Simulation summary

SnAl7Zn7AuP8S8 (R3m, no. 160); r2SCANh; total magnetic moment per atom 0.0 Bohr magnetons per atom
ScMnCu4 (F-43m), (111) surface; learned potential, on a structure that it relaxed and DFT didn't; MLIP adsorption energy of C (MLIP-relaxed structure, no DFT relaxation) 1.86 eV